First-principles data

GGA-PBEsol gives U2TlSe6 (Immm) (biaxially strained by +3.6% in the (001) plane) (remark: doubtful: the k-mesh, or the interpolation on it, may be too coarse) a net magnetization of 0.39 Bohr magnetons per atom.
HSE gives Ca2Ag7AuP4 (Pm) (biaxially strained by -2.4% in the (001) plane) a density of states N(E) averaged over approximately EF ± 0.4 eV of 0.115 states/eV per atom.
r²SCAN predicts that Rb2InAuH6 (I4/mmm) has a computed band gap of 0.00 eV.
r²SCAN gives CsLi2AsO4 (I-42m) (remark: doubtful) a hole effective mass (harmonic mean over directions) of 1.360 m_e.
r²SCAN predicts that SrV2O4 (Cmcm) (on the lattice of CaV2O4) has a bulk elastic modulus of 264 GPa.
DFT-LDA predicts that Pd2Zn3 (P-3m1) has a density of states N(E) averaged over approximately EF ± 0.2 eV of 0.357 states/eV per atom.
GGA-PBEsol gives AgYS2O8 (C2/m) (remark: doubtful) a hole effective mass (harmonic mean over directions) of 2.946 m_e.
GGA-PBEsol predicts that NiIr5 (Cmmm) (biaxially strained by -1% in the (001) plane) has a density of states N(E) averaged over approximately EF ± 0.2 eV of 1.267 states/eV per atom, an elastic strain energy of 5.091 meV per atom and a mean in-plane normal stress in the tension-positive convention of -5.824 GPa.
PET-OMat-S (machine-learned potential) predicts that Heusler Co2FeIn has a bulk elastic modulus of 157 GPa.
GGA-PBEsol gives MnPtRh2 (P4/mmm) (under 2.5 GPa pressure) a density of states N(E) averaged over approximately EF ± 0.2 eV of 1.189 states/eV per atom, an average band velocity magnitude at EF of 3.357 10⁵ m/s, a near-EF spin polarization of 58.63 % and a largest local spin magnetic moment μ_spin of 3.069 μB.
In the lab, CdTe (F-43m) shows a shear modulus of 14.2 GPa. In the lab, CdTe (cubic, F-43m) shows a Young's modulus of 36.52 GPa. GGA-PBEsol predicts that cadmium telluride (R3m) has a polycrystalline shear modulus in the Voigt-Reuss-Hill approximation of 13.88 GPa, a Young's modulus (Voigt–Reuss–Hill average) of 37.43 GPa, a single-crystal elastic constant C11 of 61.18 GPa, a single-crystal elastic constant C12 of 33.77 GPa and a single-crystal elastic constant C13 of 27.86 GPa.
rev-vdW-DF2 gives Hf2ZrSeTe5 (P3m1) a computed band gap of 0.00 eV.
r²SCAN predicts that CsIBr6 (P-1) (initialized in the P-1 phase) has a formation energy from the elements of -0.76 eV/atom.
OFR2 predicts that ScHf2Fe9 (R-3m) (+4.5% biaxial strain in the (0001) plane) has a net magnetization of 1.38 Bohr magnetons per atom.
evGW@r2SCAN gives pyrite-type GeN2 (-2% uniaxial strain parallel to [111]) a computed smallest direct gap of 5.144 eV and a median energy of optical excitations of 10.74 eV.
AM05 gives Ba2LaTaO6 (R-3) (+0.75% uniaxial strain parallel to [1-100]) (remark: doubtful) a me* of 0.75 m_e.
DD-r2SCANH gives RbCdInCl6 (P312) a computed smallest direct gap of 7.009 eV.
TM predicts that PtSiGe (I-4) (remark: doubtful: it includes the strain energy of another functional's geometry) has a formation energy from the elements of -0.36 eV/atom.
HSE predicts that double perovskite La2ZnPtO6 (remark: doubtful: it includes the strain energy of another functional's geometry) has a formation energy from the elements of -2.35 eV/atom.
GLLB-SC predicts that ordered SnCd2Se1.5Te1.5 (Cm) has a hole effective mass (harmonic mean over directions) of 0.586 m_e.
HSE gives HfNbSe3Te (P3m1) (remark: doubtful: it includes the strain energy of another functional's geometry) a formation energy from the elements of -1.09 eV/atom.
GGA-PBEsol predicts that Fe4N3 (I4/mmm) (AFM, alternating (110) planes) has a net magnetization of 0.26 Bohr magnetons per atom.
r²SCAN gives K2BaIrO4 (I-4m2) a cell volume per atom of 17.6 A^3/atom.
SevenNet-l3i5 (machine-learned potential) gives Sc3As2Se (P-3m1) a formation energy from the elements of -1.48 eV/atom.